Simulation summary

Task: estimate the r²SCAN+rVV10 result for C8H8B2F4 [P2_1/c, #14].
Answer: heat of formation -0.78 eV atom⁻¹

Q: What does DFT (r2SCAN) give for K3GdF6 [P21/c]?
A: The occupation n_2p per F atom is 5.7 and the occupied F 2p band center relative to the valence band maximum is -1.42 eV.

Q: What does DFT (r2SCAN) give for AuGaO2 [R-3m, #166]?
A: The occupation n_5d per Au atom is 9.5, the occupied Au 5d band center relative to the valence band maximum is -3.48 eV, the occupation n_4s per Ga atom is 0.5, the occupied Ga 4s band center relative to the valence band maximum is -7.99 eV, the occupation n_4p per Ga atom is 0.7 and the occupied Ga 4p band center relative to the valence band maximum is -6.00 eV.

Q: What does DFT (r2SCAN) give for CeAc2UO8 [P2/m, #10]?
A: The convex hull distance ΔE_hull is 39 meV/atom, the cohesive energy Ec is 6.87 eV atom⁻¹, the theoretical density is 8.86 g/cm3 and the SOC-corrected formation energy is -3.622 eV atom⁻¹.

Q: What does r²SCAN + spin-orbit coupling give for BiBr3 [C2/m, #12]?
A: The valence-band spin splitting is 0.00 meV, the valence-band spin-splitting coefficient α is 0.00 eV Å, the magnitude of the conduction-band spin splitting is 0.00 meV and the spin-splitting strength α in the conduction band is 0.00 eV Å.

Q: What does DFT (r2SCAN) give for Rb2Hg3ZnF12 [R-3m, #166]?
A: The shortest Zn–F distance is 1.97 Å, the shortest Hg–F distance is 2.16 Å and the shortest Rb–F distance is 2.99 Å.

Task: estimate the DFT (r2SCAN) result for YAl4Sn [F-43m, #216].
Answer: principal component of the electric field gradient at the yttrium site 0.00 ×10²¹ V/m², principal component of the electric field gradient at the aluminum site -0.07 ×10²¹ V/m², Al-site field-gradient asymmetry parameter 0.00, Al quadrupolar coupling magnitude 0.257 MHz, max. NQR freq. (Al) 0.077 MHz and principal component of the electric field gradient at the tin site 0.00 ×10²¹ V/m²

Q: What does DFT (r2SCAN) give for BaCa2MgCu [P4/mmm, #123]?
A: The imaginary part of the interband dielectric function at 3 eV is 5.4 and the imaginary part of the interband dielectric function at 5 eV is 3.3.

Q: What does r²SCAN shifted to the HSE06 gap give for TlYMo2O8 [P-3m1, #164]?
A: The direct absorption onset at α = 1 μm⁻¹ is 5.10 eV, the calculated absorption threshold measured from the band-gap energy is 0.03 eV, the direct absorption onset at α = 10 μm⁻¹ is 5.45 eV, the direct optical absorption coefficient α at λ = 589 nm is 0.00 per μm and the ideal PCE at 0.5 μm absorber thickness (direct transitions only) is 0.0 %.

Task: estimate the DFT (r2SCAN) result for Nb5Ru6Cu [Immm, #71].
Answer: Nb 4d partial density of states at the Fermi level per eV per Nb atom 0.72, Ru 4d partial density of states at the Fermi level per eV per Ru atom 0.58 and Cu 3d partial density of states at the Fermi level per eV per Cu atom 0.058

Q: What does DFT (r2SCAN) give for HfTi3As2P2 [P3m1, #156]?
A: The imaginary part of the interband dielectric function at 0.5 eV is 47, the imaginary part of the interband dielectric function at 0.75 eV is 40, the imaginary part of the interband dielectric function at 1 eV is 34, the imaginary part of the interband dielectric function at 1.25 eV is 28, the imaginary part of the interband dielectric function at 1.5 eV is 23 and the imaginary part of the interband dielectric function at 2 eV is 20.

Q: What does DFT (r2SCAN) give for Na2SrI2Br2 [C2/m, #12]?
A: The r2SCAN band gap without spin-orbit coupling is 3.92 eV.

Q: What does r²SCAN+rVV10 give for MnTeSe4 [C2/m, #12]?
A: The heat of formation is -0.30 eV atom⁻¹.

Q: What does DFT (r2SCAN) give for apatite-type Sr5V3O12Cl?
A: The effective hole mass parallel to the ab plane is 13 mₑ and the hole effective mass along the c axis is 48 mₑ.

Task: estimate the DFT (r2SCAN) result for Ni2AuGa2 [P4/mbm, #127].
Answer: ρλ product along the least favorable axis 17.1 ×10⁻¹⁶ Ω m²

Task: estimate the DFT (r2SCAN) result for Pd6Au5Sb [Immm, #71].
Answer: imaginary part of the interband dielectric function at 0.5 eV 72, imaginary part of the interband dielectric function at 0.75 eV 42, imaginary part of the interband dielectric function at 1 eV 36, imaginary part of the interband dielectric function at 1.25 eV 30, imaginary part of the interband dielectric function at 1.5 eV 27 and imaginary part of the interband dielectric function at 2 eV 16